4H-SiC (P63mc), P on Si's site next to a vacancy of C, on the quasi-cubic site of C and the quasi-cubic site of Si, net spin 0 μB at charge +1 and 1 μB at charge 0, in a metastable form at charge +1
functional: DD-r2SCAN
remark: the carrier changes its orbital on the way; from an extrapolated curve; such barriers missed their lab check, and real ones can be far lower
height of the crossing point above the initial-state minimum in the configuration coordinate diagram, electron capture at q = +1: 0.28 eV

corundum (Al$_{2}$O$_{3}$), Ga$_{\mathrm{Al}}$–v$_{\mathrm{O}}$ pair, net spin moment: 0 μB for charge +2, 1 μB for charge +1, metastable defect configuration for charge +2
functional: r2SCAN meta-GGA
remark: one charge is never the lowest (negative U); such barriers missed their lab check, and real ones can be far lower
height of the crossing point above the initial-state minimum in the configuration coordinate diagram, electron capture at q = +2: 2.21 eV
non-radiative electron-capture barrier by Marcus theory, starting from charge state +2: 1.78 eV
E$_{b}$,p (classical, CC diagram, q = +1 before capture): 0.12 eV
Marcus-theory energy barrier to hole capture, initial charge +1: 0.10 eV

α-quartz SiO$_{2}$ (P3$_{2}$21), C$_{\mathrm{O}}$–F$_{\mathrm{O}}$ pair, net magnetization 0 μB (q = +3), 1 μB (q = +2)
functional: HSE06 hybrid DFT
remark: one charge is never the lowest (negative U); the pair isn't bound at some charges; an unsure charge correction; such barriers missed their lab check, and real ones can be far lower
E$_{b}$,p (classical, CC diagram, q = +2 before capture): 0.02 eV
Marcus-theory energy barrier to hole capture, initial charge +2: 0.02 eV

diamond cubic Si (Fd-3m), Sb on Si's site next to interstitial Si, net spin 1 μB at charge 0 and 0 μB at charge -1
functional: r2SCAN meta-GGA
remark: it has rearranged away from the named sites; such barriers missed their lab check, and real ones can be far lower
height of the crossing point above the initial-state minimum in the configuration coordinate diagram, electron capture at q = 0: 0.29 eV
non-radiative electron-capture barrier by Marcus theory, starting from charge state 0: 0.21 eV
Marcus-theory energy barrier to hole capture, initial charge -1: 2.08 eV

zinc-blende GaAs (F-43m), Cu on Ga's site, net spin 2 μB at charge 0 and 1 μB at charge -1
functional: DD-r2SCAN
remark: from an extrapolated curve; such barriers missed their lab check, and real ones can be far lower
E$_{b}$,p (classical, CC diagram, q = -1 before capture): 0.21 eV

wurtzite AlN, Os$_{\mathrm{Al}}$, net magnetization 1 μB (q = 0), 2 μB (q = -1)
functional: DD-r2SCAN
remark: such barriers missed their lab check, and real ones can be far lower
height of the crossing point above the initial-state minimum in the configuration coordinate diagram, electron capture at q = 0: 0.97 eV
non-radiative electron-capture barrier by Marcus theory, starting from charge state 0: 0.91 eV

monoclinic ZrO$_{2}$, Fe$_{\mathrm{Zr}}$, net magnetization 6 μB (q = +2), 5 μB (q = +1)
functional: HISS
remark: the host also self-traps holes; such barriers missed their lab check, and real ones can be far lower
E$_{b}$,p (classical, CC diagram, q = +1 before capture): 0.04 eV
Marcus-theory energy barrier to hole capture, initial charge +1: 0.04 eV

rutile (TiO$_{2}$), Au$_{\mathrm{Ti}}$, net magnetization 0 μB (q = +1), 1 μB (q = 0)
functional: HISS
remark: one charge is never the lowest (negative U); depends on the cell's size; the host also self-traps holes; a lower state was found; such barriers missed their lab check, and real ones can be far lower
E$_{b}$,p (classical, CC diagram, q = 0 before capture): 0.22 eV
Marcus-theory energy barrier to hole capture, initial charge 0: 0.18 eV

m-HfO$_{2}$, Ba$_{\mathrm{Hf}}$–F$_{\mathrm{O}}$ pair, O site with Hf coordination number 3 and average bond distance 2.08 Å, supercell moment 1 μB for charge 0, 0 μB for charge -1
functional: HISS
remark: one charge is never the lowest (negative U); such barriers missed their lab check, and real ones can be far lower
height of the crossing point above the initial-state minimum in the configuration coordinate diagram, electron capture at q = 0: 1.09 eV
non-radiative electron-capture barrier by Marcus theory, starting from charge state 0: 1.59 eV

diamond (C), Be$_{\mathrm{C}}$–v$_{\mathrm{C}}$ pair, net magnetization 2 μB (q = -2), 1 μB (q = -3)
functional: DD-r2SCAN
remark: an unsure charge correction; from an extrapolated curve; such barriers missed their lab check, and real ones can be far lower
height of the crossing point above the initial-state minimum in the configuration coordinate diagram, electron capture at q = -2: 0.17 eV

bixbyite In$_{2}$O$_{3}$, Zn$_{\mathrm{In}}$–H$_{\mathrm{i}}$ pair, 6-fold O-coordinated In site, mean distance 2.19 Å, total magnetic moment 1 μB for q = +1 and 0 μB for q = 0, metastable configuration for q = 0
functional: HISS
remark: the carrier changes its orbital on the way; the host also self-traps holes; from an extrapolated curve; such barriers missed their lab check, and real ones can be far lower
E$_{b}$,p (classical, CC diagram, q = 0 before capture): 0.01 eV

antiferrodistortive TiSrO$_{3}$, Os$_{\mathrm{Ti}}$, net magnetization 2 μB (q = +2), 3 μB (q = +1)
functional: r2SCAN meta-GGA
remark: the carrier changes its orbital on the way; depends on the cell's size; may include a distortion of the host itself; from an extrapolated curve; such barriers missed their lab check, and real ones can be far lower
E$_{b}$,p (classical, CC diagram, q = +1 before capture): 0.00 eV